At the r2SCAN+D3(BJ)-ATM level, fluorite-type SrCl2 (Fm-3m) (remark: without LO-TO splitting) shows a highest zone-center phonon of 187 cm-1.